DFT results

[DFT (r2SCAN)] Zr4C2AsS (P-6m2): bulk modulus = 171 GPa
[r2SCAN+U] Li2CoPO4F (Pnma, No. 62): hole mass (along b) = 3.0 m_e, hole mass (along a) = 4.4 m_e, hole mass (along c) = 7.4 m_e
[DFT (r2SCAN)] Sc6AsN2S3 (C2/m): bulk modulus = 117 GPa
[DFT (r2SCAN)] Sr3Ni2Ir7 (R-3m): reflectance (450 nm) = 67 %, reflectance (550 nm) = 69 %, reflectance (633 nm) = 67 %, reflectance (650 nm) = 67 %
[DFT (r2SCAN)] InPt2AcLi (I-4m2, No. 119): states at the Fermi level per eV per atom of its element (Ac 6d) = 0.45, states at the Fermi level per eV per atom of its element (Ac 5f) = 0.095, states at the Fermi level per eV per atom of its element (Pt 5d) = 0.17, states at the Fermi level per eV per atom of its element (In 5s) = 0.077, states at the Fermi level per eV per atom of its element (In 5p) = 0.44
[r2SCAN+rVV10] AlSe (C2/m, No. 12): nearest neighbours (Al–Se) = 2.45 Å
[DFT (r2SCAN)] V14MoRh (P4/mmm): plasma frequency = 5.87 eV, rms Fermi velocity = 3.71 ×10⁵ m/s, resistivity times mean free path = 5.65 ×10⁻¹⁶ Ω m², lowest plasma frequency = 5.85 eV, highest plasma frequency = 5.90 eV, resistivity times mean free path along best axis = 5.61 ×10⁻¹⁶ Ω m²
[DFT (r2SCAN)] Mg3AuIn (C2/m): unscreened plasma energy of free electrons = 6.08 eV, least unscreened plasma energy over polarisations = 5.05 eV, lowest plasmon = 10.85 eV, plasmonic quality −ε1/ε2 at 633 nm = 0.33, sunlight absorbed by an opaque piece = 26 %, daylight through a 10 nm film = 15 %